F-43m HoNiSb(100)/I4/mmm Rb2HgO2(001) heterojunction; r2SCAN+rVV10 with HSE06 band edges (remark: 4f levels left out); E_v(film) - E_v(substrate): 1.76 eV; E_c(film) - E_c(substrate): -1.22 eV
Fm-3m NaCl(110) on Ima2 Sr2In2O5(100); r2SCAN+rVV10 with HSE06 band edges; E_v(film) - E_v(substrate): -2.28 eV; E_c(film) - E_c(substrate): 2.10 eV
R-3 CaSnO3(0001)/P6_3mc BeO(0001)B heterojunction, lattice match 2; r2SCAN+rVV10 with HSE06 band edges; E_v(film) - E_v(substrate): 0.678 eV; E_c(film) - E_c(substrate): -4.11 eV
Pnma BiF3(010)/Cmcm YBO3(100) heterojunction; r2SCAN+rVV10 with HSE06 band edges; E_v(film) - E_v(substrate): -0.628 eV
I4mm BaSrTi2O6(110) [perovskite (100)]/F-43m GaAs(100) heterojunction, lattice match 2; r2SCAN+rVV10 with HSE06 band edges; E_v(film) - E_v(substrate): -2.68 eV; E_c(film) - E_c(substrate): -0.678 eV
Fm-3m Na2O(111)/I-42d CdSiAs2(110) heterojunction; r2SCAN+rVV10 with HSE06 band edges; E_v(film) - E_v(substrate): -0.745 eV; E_c(film) - E_c(substrate): 1.39 eV
I4/mmm Ba4As2O(001) on R-3c InF3(10-14), fit 2; r2SCAN+rVV10 with HSE06 band edges; E_v(film) - E_v(substrate): 5.80 eV; E_c(film) - E_c(substrate): 0.490 eV
I-42d CuBSe2(110)/Fd-3m Y2Ti2O7(110) heterojunction; r2SCAN+rVV10 with HSE06 band edges; E_v(film) - E_v(substrate): 3.47 eV; E_c(film) - E_c(substrate): 1.32 eV
F-43m ErAuSn(110)/P-4m2 Ga2AsP(100) [zincblende (110)] heterojunction, lattice match 2; r2SCAN+rVV10 with HSE06 band edges (remark: 4f levels left out); E_v(film) - E_v(substrate): 0.898 eV; E_c(film) - E_c(substrate): -0.835 eV
F-43m InP(110)/P4_2/nmc ZrO2(100) heterojunction; r2SCAN+rVV10 with HSE06 band edges; E_v(film) - E_v(substrate): 3.04 eV; E_c(film) - E_c(substrate): -1.27 eV
I-42d MgGeP2(001) on Cmc21 SrBi2Ta2O9(100); r2SCAN+rVV10 with HSE06 band edges; E_v(film) - E_v(substrate): 2.14 eV; E_c(film) - E_c(substrate): 0.494 eV
Fd-3m Ge(110)/F-43m InP(110) heterojunction; r2SCAN+rVV10 with HSE06 band edges; E_v(film) - E_v(substrate): 0.880 eV; E_c(film) - E_c(substrate): 0.169 eV [experiment: the interface of Ge with InP: valence band offset 0.64 eV (Ge's edge is the higher, Ge overlayer on f substrate, photoemission), conduction band offset 0.04 eV (Ge's edge is the higher, (110) face, amorphous Ge on InP(110), photoemission)]